Within r2SCAN, the point defect $\mathrm{Pb_{Sc}}$ (site 3 of 4) in Al$_{2}$GaN$_{7}$Sc$_{4}$ (Cm, #8) (on 1 of 12 sublattice sites) is found to have a substitution energy E$_{sub}$ of 8.4 eV. Sr substituting for Ac in AcScO3 (Imma) (1 in 8) was studied in LDA (remark: doubtful: it includes the strain energy of another functional's geometry), where its substitution energy E$_{sub}$ equals 3.5 eV. The point defect $\mathrm{P_{Se}}$ (next to 6 La) in La$_{4}$Se$_{5}$Y (I4/mmm, #139) (on 1 of 25 sublattice sites) was studied in r2SCAN, where its substitution energy E$_{sub}$ equals 0.4 eV. The point defect $\mathrm{S_{N}}$ (site 2 of 2) in calcium silicon nitride (CaSiN$_{2}$) (Pna2$_{1}$, #33) (on 1 of 16 sublattice sites) was studied in r2SCAN+D3(BJ)-ATM (remark: doubtful: it includes the strain energy of another functional's geometry), where its substitution energy E$_{sub}$ equals 2.9 eV. Within r2SCAN, the point defect $\mathrm{In_{Cu}}$ in copper(I) tetracyanoborate (CuBC$_{4}$N$_{4}$) (P-43m, #215) (on 1 of 4 sublattice sites) is found to have a substitution energy E$_{sub}$ of 4.7 eV. The point defect $\mathrm{Bi_{Se}}$ in CdSSe$_{2}$Zn$_{2}$ (I-4m2, #119) (on 1 of 10 sublattice sites) was studied in r2SCAN, where its substitution energy E$_{sub}$ equals 3.0 eV. Within r2SCAN+SOC, Zr substituting for La in La3HfSb5 (P63/mcm) (1 in 12) (remark: doubtful: it includes the strain energy of another functional's geometry) is found to have a substitution energy E$_{sub}$ of 2.3 eV. The point defect $\mathrm{In_{Pd}}$ (site 3 of 3) in As$_{3}$GaLa$_{2}$Pd$_{4}$ (C222, #21) (on 1 of 12 sublattice sites) was studied in HSE06 (remark: doubtful: it includes the strain energy of another functional's geometry), where its substitution energy E$_{sub}$ equals 1.8 eV. The point defect $\mathrm{Sn_{Bi}}$ in Ba$_{2}$Bi$_{2}$Zn (C2/c, #15) (on 1 of 12 sublattice sites) was studied in r2SCAN (remark: doubtful), where its substitution energy E$_{sub}$ equals 1.0 eV. Within PBEsol, the point defect $\mathrm{Ge_{In}}$ (site 1 of 3) in In$_{3}$N$_{6}$Sc$_{2}$Y (Pmm2, #25) (on 1 of 6 sublattice sites) is found to have a substitution energy E$_{sub}$ of 0.9 eV. Hf substituting for Zr (13-fold site) in Zr5Ru (C2/m) (1 in 30) was studied in PET-MAD-S 1.6 (machine-learned potential), where its substitution energy E$_{sub}$ equals 0.0 eV. Sb substituting for Mg in Mg2CdS2Se (Cmc21) (1 in 12) was studied in r2SCAN, where its substitution energy E$_{sub}$ equals 4.5 eV. Within LDA, Sn substituting for Ta (4-fold site) in Ta5B2P (Fmmm) (1 in 20) (remark: doubtful: it includes the strain energy of another functional's geometry) is found to have a substitution energy E$_{sub}$ of 3.9 eV. Within LDA, the point defect $\mathrm{As_{Te}}$ in ordered GaTe$_{0.25}$S$_{0.75}$ (P3m1, #156) (on 1 of 4 sublattice sites) (remark: doubtful: it includes the strain energy of another functional's geometry) is found to have a substitution energy E$_{sub}$ of 0.1 eV. I substituting for S (site 2 of 2) in BaLaMn2S5 (P4/mmm) (1 in 20) was studied in SevenNet-l3i5 (machine-learned potential) (remark: not the ground state), where its substitution energy E$_{sub}$ equals 0.5 eV. Within vdW-DF, Pd substituting for Ir in L12 TiIr3 (Pm-3m) (1 in 24) (remark: doubtful: it includes the strain energy of another functional's geometry) is found to have a substitution energy E$_{sub}$ of 0.4 eV.